Computed values

At the harmonic transition-state theory on r²SCAN+rVV10//rev-vdW-DF2 level, CO2* → CO* + O* on Ir(211) with 9.1 × 10¹⁴ O atoms/cm² present beforehand (1.09 nm² cell) (remark: the same calculation in rev-vdW-DF2 missed its lab check on clean surfaces' barriers; the layer has a lower arrangement that the search missed; the layer rearranges into a higher form than its reference, and a lower one may exist; the search may have missed a lower arrangement of the layer) shows a log10 of the forward rate coefficient in s⁻¹ at 200 °C of 0.3, a log10 of the forward rate coefficient in s⁻¹ at 300 °C of 2.0, a log10 of the forward rate coefficient in s⁻¹ at 400 °C of 3.2 and a decadic logarithm of the reactive sticking coefficient at 300 °C in the absence of blocking by the layer of -8.6.
At the harmonic transition-state theory on optB88-vdW//rev-vdW-DF2 level, Cl abstraction from ZrCl4* by adsorbed Al(N(CH3)2)3, giving Al(N(CH3)2)3Cl* and ZrCl3*, on D023-structured ZrAl3(110) with Al termination (remark: the same calculation in rev-vdW-DF2 missed its lab check on barriers) shows a log10 of the forward rate coefficient in s⁻¹ per surface site at 200 °C, for unit coverages of the reactants of -0.6, a log10 of the forward rate coefficient in s⁻¹ per surface site at 300 °C, for unit coverages of the reactants of 1.9, a log10 of the forward rate coefficient in s⁻¹ per surface site at 400 °C, for unit coverages of the reactants of 3.7 and a log10 of the reverse reaction rate per site in s⁻¹ at unit coverages and 300 °C of 9.9.
According to harmonic transition-state theory on rev-vdW-DF2, the reaction HCN* → CN* + H* on Si-terminated Mo3Si(110) precovered with 17.7 Si per nm² (1.35 nm² cell) (remark: this method missed its lab check on clean surfaces' barriers; the surface itself rearranges; the search may have missed a lower arrangement of the layer; the saddle is mainly another motion than the bond's breaking) has a log10 of the forward rate coefficient in s⁻¹ at 200 °C of -0.8, a log10 of the forward rate coefficient in s⁻¹ at 300 °C of 2.0, a log10 of the forward rate coefficient in s⁻¹ at 400 °C of 4.0 and a log10 of the reactive sticking coefficient at 300 °C of -3.2.
According to harmonic transition-state theory on RPBE//rev-vdW-DF2, the rearrangement of Hf(NH2)I3* into Hf(HI)(NH)I2* on the Hf/N termination of HfN(100) has a log10 of the forward rate coefficient in s⁻¹ at 200 °C of -10.7, a log10 of the forward rate coefficient in s⁻¹ at 300 °C of -6.3, a log10 of the forward rate coefficient in s⁻¹ at 400 °C of -3.2 and a log10 of the reverse rate constant in s⁻¹ at 300 °C of 10.0.
According to harmonic transition-state theory on optB88-vdW//rev-vdW-DF2, the reaction CH3C(CH2)N* → CH3CN* + CH2* on Si-terminated CoSi2(111) precovered with 2.7 Co per nm² (1.12 nm² cell) (remark: the same calculation in rev-vdW-DF2 missed its lab check on clean surfaces' barriers) has a log10 of the forward rate coefficient in s⁻¹ at 200 °C of -0.1, a log10 of the forward rate coefficient in s⁻¹ at 300 °C of 2.3, a log10 of the forward rate coefficient in s⁻¹ at 400 °C of 4.0 and a log10 of the reverse reaction rate per site in s⁻¹ at unit coverages and 300 °C of 6.0.
According to harmonic transition-state theory on r²SCAN+rVV10//rev-vdW-DF2, the reaction SiCl3OCH(CH2N(CH3)2)(CH3)* → SiCl2OCH(CH2N(CH3)2)(CH3)* + Cl* on Ni/Si-terminated NiSi(010) (axes b < a < c) (remark: the same calculation in rev-vdW-DF2 missed its lab check on barriers; the surface itself rearranges; it probably has a faster way to split; DFT didn't follow the whole path) has a log10 of the forward rate coefficient in s⁻¹ at 200 °C of 4.9, a log10 of the forward rate coefficient in s⁻¹ at 300 °C of 6.2, a log10 of the forward rate coefficient in s⁻¹ at 400 °C of 7.1, a log10 of the reverse reaction rate per site in s⁻¹ at unit coverages and 300 °C of -6.9 and a log10 of the reactive sticking coefficient at 300 °C of 0.0.
At the harmonic transition-state theory on RPBE//rev-vdW-DF2 level, the reaction Ru(C6H6)(tmm)* + O* → Ru(cyclo[CCHCHCHCHCH])(tmm)* + OH* on Ru(0001) precovered with 10.1 O per nm² (1.59 nm² cell, tmm: trimethylenemethane) (remark: only an estimate, as no saddle converged; may be too fast, as any rise to the separated fragments isn't counted) shows a log10 of the forward rate coefficient in s⁻¹ per surface site at 200 °C, for unit coverages of the reactants of 0.5, a log10 of the forward rate coefficient in s⁻¹ per surface site at 300 °C, for unit coverages of the reactants of 2.7 and a log10 of the forward rate coefficient in s⁻¹ per surface site at 400 °C, for unit coverages of the reactants of 4.3.
At the harmonic transition-state theory on RPBE//rev-vdW-DF2 level, the reaction Rh(CH2CHCHCH2)(Cp)* → Rh(Cp)* + CH2CHCHCH2* on Rh(111) precovered with 10.2 O per nm² (1.57 nm² cell) (remark: an adsorbate's ring lies on the surface, and has nearly left its metal; DFT didn't follow the whole path; may be too fast, as any rise to the separated fragments isn't counted; the reactant is unbound in this method, so this means little) shows a log10 of the forward rate coefficient in s⁻¹ at 200 °C of 13.0, a log10 of the forward rate coefficient in s⁻¹ at 300 °C of 13.1 and a log10 of the forward rate coefficient in s⁻¹ at 400 °C of 13.1.
According to harmonic transition-state theory on r²SCAN+rVV10//rev-vdW-DF2, the reaction AlH(CH3)2* + CuI* → AlH(CH3)2I* + Cu* on Al/Cu-terminated θ-CuAl2(101) (remark: the same calculation in rev-vdW-DF2 missed its lab check on barriers) has a log10 of the forward rate coefficient in s⁻¹ per surface site at 200 °C, for unit coverages of the reactants of 3.0, a log10 of the forward rate coefficient in s⁻¹ per surface site at 300 °C, for unit coverages of the reactants of 4.7 and a log10 of the forward rate coefficient in s⁻¹ per surface site at 400 °C, for unit coverages of the reactants of 5.8.
At the harmonic transition-state theory on rev-vdW-DF2 level, the surface step W(CH3)6* → W(CH3)5* + CH3* on Si-terminated tetragonal WSi2(112) with a preadsorbed N(CH3)2 coverage of 3.2 nm⁻² (1.24 nm² cell) (remark: this method missed its lab check on clean surfaces' barriers; may be too fast, as any rise to the separated fragments isn't counted) shows a log10 of the forward rate coefficient in s⁻¹ at 200 °C of 8.6, a log10 of the forward rate coefficient in s⁻¹ at 300 °C of 9.3, a log10 of the forward rate coefficient in s⁻¹ at 400 °C of 9.8 and a decadic logarithm of the reactive sticking coefficient at 300 °C in the absence of blocking by the layer of -2.7.
At the harmonic transition-state theory on r²SCAN+rVV10//rev-vdW-DF2 level, the reaction Al(N(CH3)2)2(iPr-amd)* → Al(N(CH3)2)2* + iPr-amd* on Al/Cu-terminated η2-CuAl(001) (axes b < c < a) (iPr-amd: N,N'-diisopropylacetamidinate) (remark: the same calculation in rev-vdW-DF2 missed its lab check on barriers; DFT didn't follow the whole path) shows a log10 of the forward rate coefficient in s⁻¹ at 200 °C of -3.3, a log10 of the forward rate coefficient in s⁻¹ at 300 °C of -0.7, a log10 of the forward rate coefficient in s⁻¹ at 400 °C of 1.2, a log10 of the reverse reaction rate per site in s⁻¹ at unit coverages and 300 °C of -7.0 and a log10 of the reactive sticking coefficient at 300 °C of 0.0.
At the harmonic transition-state theory on r²SCAN+rVV10//rev-vdW-DF2 level, N2H4(ads) → NH2NH(ads) + H(ads) on Mo(321) at a F precoverage of 10.8 nm⁻² (1.11 nm² cell) (remark: the same calculation in rev-vdW-DF2 missed its lab check on clean surfaces' barriers; the layer rearranges into a higher form than its reference, and a lower one may exist) shows a log10 of the forward rate coefficient in s⁻¹ at 200 °C of 4.9, a log10 of the forward rate coefficient in s⁻¹ at 300 °C of 6.2 and a log10 of the forward rate coefficient in s⁻¹ at 400 °C of 7.1.
At the harmonic transition-state theory on RPBE//rev-vdW-DF2 level, the reaction iPr-dad* → 2 CH3CH(CH3)NCH* on Al-terminated NiAl(100) (iPr-dad: 1,4-diisopropyl-1,4-diazabutadiene) shows a log10 of the forward rate coefficient in s⁻¹ at 200 °C of 5.9, a log10 of the forward rate coefficient in s⁻¹ at 300 °C of 7.2, a log10 of the forward rate coefficient in s⁻¹ at 400 °C of 8.1, a log10 of the reverse reaction rate per site in s⁻¹ at unit coverages and 300 °C of -2.6 and a log10 of the reactive sticking coefficient at 300 °C of 0.0.
At the harmonic transition-state theory on RPBE//rev-vdW-DF2 level, SiH3CH3(ads) → CH3(ads) + SiH3(ads) on HfSi(210) (Si termination, cell axes b < c < a) shows a log10 of the forward rate coefficient in s⁻¹ at 200 °C of -0.9, a log10 of the forward rate coefficient in s⁻¹ at 300 °C of 1.5, a log10 of the forward rate coefficient in s⁻¹ at 400 °C of 3.1, a log10 of the reverse reaction rate per site in s⁻¹ at unit coverages and 300 °C of 8.5 and a log10 of the reactive sticking coefficient at 300 °C of -11.3.
According to harmonic transition-state theory on optB88-vdW//rev-vdW-DF2, AlCl3* dissociation to AlCl2* and Cl* on the Al/Sc-terminated Al3Sc(111) surface at a preadsorbed N(CH3)2 coverage of 4.3 nm⁻² (1.16 nm² cell) (remark: the same calculation in rev-vdW-DF2 missed its lab check on clean surfaces' barriers; the layer rearranges into a higher form than its reference, and a lower one may exist; the saddle has no imaginary mode on a rigid slab; the surface itself rearranges; may be too fast, as any rise to the separated fragments isn't counted) has a log10 of the forward rate coefficient in s⁻¹ at 200 °C of 8.2, a log10 of the forward rate coefficient in s⁻¹ at 300 °C of 8.8 and a log10 of the forward rate coefficient in s⁻¹ at 400 °C of 9.2.
At the harmonic transition-state theory on RPBE//rev-vdW-DF2 level, the reaction MoI4* + Si* → MoI3* + SiI* on Mo/Si-terminated tetragonal MoSi2(110) shows a log10 of the forward rate coefficient in s⁻¹ per surface site at 200 °C, for unit coverages of the reactants of 2.2, a log10 of the forward rate coefficient in s⁻¹ per surface site at 300 °C, for unit coverages of the reactants of 4.1, a log10 of the forward rate coefficient in s⁻¹ per surface site at 400 °C, for unit coverages of the reactants of 5.4 and a log10 of the reverse reaction rate per site in s⁻¹ at unit coverages and 300 °C of 8.0.